Calculations on Ti2AgC [R-3m] with r2SCAN yield an electrons per atom (filled shells, Ti 3d) of 2.8, a band centre from the Fermi level (filled shells, Ti 3d) of -2.22 eV, an electrons per atom (filled shells, Ag 4d) of 9.8, a band centre from the Fermi level (filled shells, Ag 4d) of -4.80 eV, an electrons per atom (filled shells, C 2p) of 3.4 and a band centre from the Fermi level (filled shells, C 2p) of -3.54 eV.

Calculations on Ce2PtP2O [C2/m] with r2SCAN yield an electrons per atom (filled shells, P 3p) of 3.6, a band centre from the Fermi level (filled shells, P 3p) of -3.44 eV, an electrons per atom (filled shells, O 2p) of 4.7 and a band centre from the Fermi level (filled shells, O 2p) of -4.57 eV.

With r2SCAN, we obtain for Ir2Na3O6 [No. 148] an energy above hull of 74 meV/atom, a cohesive energy of 4.39 eV/atom, a density of 6.33 g/cm³ and a formation energy with spin-orbit coupling of -1.264 eV/atom.

With r2SCAN, we obtain for BaIr4In2Sn4 [I-42m] a shear modulus of 71.7 GPa, a Young's modulus of 180 GPa, a Poisson ratio of 0.25, a density of 10.9 g/cm³, a hydrostatic bulk modulus of 121 GPa and a universal anisotropy index of 0.19.

With r2SCAN, we obtain for RhCuNa2F8 [No. 2] a net moment of 0.0 μB per atom.

Calculations on TiRb2Sb2 [No. 72] with r²SCAN+rVV10 yield an electron mass (along c) of 1.5 m_e, an electron mass (along a) of 4.6 m_e and an electron mass (along b) of 10 m_e.

Calculations on Zn5Pd4Co [No. 123] with r2SCAN yield a resistivity times mean free path along worst axis of 21.4 ×10⁻¹⁶ Ω m².

Calculations on C13H13AgN4O4S [P-1] with r²SCAN+rVV10 shifted to the HSE06 gap yield a refractive index at long wavelengths of 1.85, an electronic permittivity of 3.41, a refractive index at 589 nm of 1.91, a birefringence at long wavelengths of 0.448, a birefringence at 589 nm of 0.515 and a Abbe number of 19.

With r2SCAN, we obtain for ZrY2Se5 [No. 62] an electron mass (along b) of 0.50 m_e, an electron mass (along c) of 1.1 m_e and an electron mass (along a) of 1.8 m_e.

Calculations on C12H15N2O4Re [No. 2] with r²SCAN+rVV10 yield an electrons per atom (filled shells, C 2p) of 2.9, a band centre from the valence band top (filled shells, C 2p) of -4.50 eV, an electrons per atom (filled shells, O 2p) of 4.7 and a band centre from the valence band top (filled shells, O 2p) of -2.57 eV.

Calculations on RuSrO4Cl [No. 2] with r²SCAN shifted to the HSE06 gap yield a refractive index at long wavelengths of 2.07, an electronic permittivity of 4.28, a refractive index at 589 nm of 1.91, a birefringence at long wavelengths of 0.163, a birefringence at 589 nm of 0.471 and an onset of direct absorption at 1 per μm of 1.64 eV.

Calculations on Ir2RhHf [No. 123] with r2SCAN yield an energy of formation of -0.8 eV per atom.